Sn5Si (P-3m1)
functional: GGA-PBEsol
unit-cell edge length a: 4.503 angstrom
lattice constant c: 22.00 angstrom

CuZn2ScS4 (I-42m)
functional: GGA-PBEsol
unit-cell edge length a: 5.334 angstrom
lattice constant c: 11.10 angstrom
crystal density: 3.866 g/cm³
average nearest-neighbor distance ⟨d_NN⟩: 2.314 angstrom
Zn–neighbour distance averaged over the 4 closest atoms: 2.324 angstrom

MgCdZn2O4 (Pm), N-for-O substitution (next to 1 Cd, 2 Mg and 1 Zn), sublattice concentration 1/16
functional: GGA-PBEsol
unit-cell edge length a: 5.726 angstrom
cell parameter along the b axis: 3.337 angstrom
lattice constant c: 5.628 angstrom
mean dopant-site bond length (CN = 4): 2.051 angstrom
ΔV/V (per-atom volumes): 0.140 %

ordered Al0.75Ga0.25Sb (P-43m)
functional: GGA-PBEsol
unit-cell edge length a: 6.155 angstrom

BiSbS2I2 (Pmc21)
functional: PBE+D3(BJ)
unit-cell edge length a: 4.105 angstrom
cell parameter along the b axis: 10.16 angstrom
lattice constant c: 8.441 angstrom

Ge2SiC (P3m1)
functional: GGA-PBE
unit-cell edge length a: 3.596 angstrom
lattice constant c: 6.087 angstrom

GeSi5N8 (R-3m), In substituting for Si (4-fold site), 1 in 20
functional: GGA-PBE
unit-cell edge length a: 5.606 angstrom
lattice constant c: 13.82 angstrom
mean dopant-site bond length (CN = 4): 2.053 angstrom
ΔV/V (per-atom volumes): 2.641 %

MgCd2Zn3O6 (P3m1), Al-for-Zn substitution (site 3 of 3), 11.1% Al doping
functional: GGA-PBE
unit-cell edge length a: 3.369 angstrom
lattice constant c: 16.73 angstrom
mean dopant-site bond length (CN = 4): 1.825 angstrom
ΔV/V (per-atom volumes): -0.790 %

Al2GaN3 (I4/mmm), S-for-N substitution (next to 2 Al and 4 Ga), sublattice concentration 1/15
functional: GGA-PBEsol
unit-cell edge length a: 2.946 angstrom
lattice constant c: 12.75 angstrom
mean dopant-site bond length (CN = 6): 2.272 angstrom
ΔV/V (per-atom volumes): 6.378 %

oP10-FeB4, P-for-B substitution (6-fold site), 12.5% P doping
functional: GGA-PBEsol
unit-cell edge length a: 5.091 angstrom
cell parameter along the b axis: 5.494 angstrom
lattice constant c: 2.969 angstrom
d_avg (doped site to nearest atom): 1.898 angstrom
ΔV/V (per-atom volumes): 15.30 %

Al2InGaP3As (Cm), Zn-for-Al substitution (next to 2 As and 2 P), sublattice concentration 1/12
functional: GGA-PBE
unit-cell edge length a: 13.32 angstrom
cell parameter along the b axis: 4.001 angstrom
lattice constant c: 6.942 angstrom
mean dopant-site bond length (CN = 4): 2.404 angstrom
ΔV/V (per-atom volumes): -0.123 %

zinc blende GaN, Si-for-N substitution, sublattice concentration 1/16
functional: GGA-PBE
unit-cell edge length a: 4.622 angstrom
mean dopant-site bond length (CN = 4): 2.267 angstrom
ΔV/V (per-atom volumes): 4.891 %

Mg2Sn2As3 (R3m)
functional: GGA-PBE
unit-cell edge length a: 4.056 angstrom
lattice constant c: 35.36 angstrom

CdCl2, Br-for-Cl substitution in a sheet, sublattice concentration 1/24
functional: r²SCAN
unit-cell edge length a: 3.856 angstrom
thickness between the outermost atoms: 3.125 angstrom
mean dopant-site bond length (CN = 3): 2.772 angstrom
relative change in area per atom: 0.319 %

Mg2SnSiN4 (I-4), at a (001) biaxial strain of +3%
functional: GGA-PBEsol
unit-cell edge length a: 4.852 angstrom
lattice constant c: 8.400 angstrom

PbSnTe2 (R-3m), Sb-for-Pb substitution, 25% Sb doping
functional: GGA-PBE
unit-cell edge length a: 4.567 angstrom
lattice constant c: 22.41 angstrom
mean dopant-site bond length (CN = 6): 3.202 angstrom
ΔV/V (per-atom volumes): -1.300 %

ZrTiSn2S8 (P3m1), In-for-Sn substitution (site 2 of 2), sublattice concentration 1/6
functional: PBE+D3(BJ)
unit-cell edge length a: 3.592 angstrom
lattice constant c: 22.69 angstrom
mean dopant-site bond length (CN = 6): 2.602 angstrom
ΔV/V (per-atom volumes): -0.754 %

trigonal Te, substitutional As impurity, sublattice concentration 1/27
functional: GGA-PBEsol
remark: doubtful: the k-mesh, or the interpolation on it, may be too coarse
unit-cell edge length a: 4.401 angstrom
lattice constant c: 5.714 angstrom
mean dopant-site bond length (CN = 2): 2.695 angstrom
ΔV/V (per-atom volumes): -2.191 %

GeSi2C3 (P3m1), P-for-Si substitution (3-fold site), sublattice concentration 1/8
functional: GGA-PBE
unit-cell edge length a: 3.137 angstrom
lattice constant c: 7.981 angstrom
mean dopant-site bond length (CN = 3): 1.913 angstrom
ΔV/V (per-atom volumes): -0.636 %

ordered WS1.5Se0.5 (Pmm2), Sb-for-W substitution (site 1 of 4), 12.5% Sb doping
functional: PBE+D3(BJ)
unit-cell edge length a: 3.270 angstrom
cell parameter along the b axis: 12.17 angstrom
lattice constant c: 5.661 angstrom
mean dopant-site bond length (CN = 6): 2.546 angstrom
ΔV/V (per-atom volumes): 4.080 %

ordered GaSe0.75S0.25 (P3m1), at a (0001) biaxial strain of +2%
functional: PBE+D3(BJ)
unit-cell edge length a: 3.812 angstrom
lattice constant c: 15.55 angstrom

KAgIn2S4 (I-4), Cl-for-S substitution, 6.25% Cl doping
functional: GGA-PBE
unit-cell edge length a: 6.664 angstrom
lattice constant c: 10.19 angstrom
mean dopant-site bond length (CN = 3): 2.817 angstrom
ΔV/V (per-atom volumes): 0.935 %

MoSeTe (P-6m2), As-for-Te substitution, sublattice concentration 1/8
functional: rev-vdW-DF2
unit-cell edge length a: 3.387 angstrom
lattice constant c: 13.48 angstrom
mean dopant-site bond length (CN = 3): 2.570 angstrom
ΔV/V (per-atom volumes): -2.008 %

W6Re (P-1), Mn-for-Re substitution, sublattice concentration 1/4
functional: GGA-PBEsol
unit-cell edge length a: 2.722 angstrom
cell parameter along the b axis: 4.438 angstrom
lattice constant c: 9.275 angstrom
mean dopant-site bond length (CN = 8): 2.705 angstrom
ΔV/V (per-atom volumes): -0.496 %

BiS2 (C2/m)
functional: r²SCAN
unit-cell edge length a: 15.87 angstrom
cell parameter along the b axis: 4.053 angstrom
lattice constant c: 11.67 angstrom
crystal density: 6.052 g/cm³
average nearest-neighbor distance ⟨d_NN⟩: 2.423 angstrom
conventional unit-cell parameter β: 127.0 deg

TaNb2P3 (Fdd2), Zr substituting for Ta, 25% Zr
functional: r²SCAN
unit-cell edge length a: 4.733 angstrom
cell parameter along the b axis: 14.19 angstrom
lattice constant c: 11.51 angstrom
mean dopant-site bond length (CN = 6): 2.600 angstrom
ΔV/V (per-atom volumes): 1.529 %

ordered Sc0.5In0.5N (P3m1)
functional: GGA-PBEsol
unit-cell edge length a: 3.536 angstrom
lattice constant c: 5.461 angstrom

GeSb2Se2Te2, I-for-Te substitution (3-fold site) in a sheet, sublattice concentration 1/8
functional: GGA-PBE
unit-cell edge length a: 4.200 angstrom
thickness between the outermost atoms: 10.64 angstrom
mean dopant-site bond length (CN = 3): 3.012 angstrom
relative change in area per atom: 2.771 %

ZrN (I4/mmm), at a (001) biaxial strain of -0.75%
functional: GGA-PBE
unit-cell edge length a: 3.224 angstrom
lattice constant c: 4.608 angstrom

Ni4GeSi3 (R3)
functional: r²SCAN
unit-cell edge length a: 6.358 angstrom
lattice constant c: 7.907 angstrom
crystal density: 7.048 g/cm³
average nearest-neighbor distance ⟨d_NN⟩: 2.351 angstrom
Ge–neighbour distance averaged over the 7 closest atoms: 2.444 angstrom

MgAl2TiO6 (P-3m1)
functional: GGA-PBEsol
unit-cell edge length a: 2.996 angstrom
lattice constant c: 14.02 angstrom

CuRh2S4 (I4_1/amd)
functional: GGA-PBE
unit-cell edge length a: 6.977 angstrom
lattice constant c: 9.867 angstrom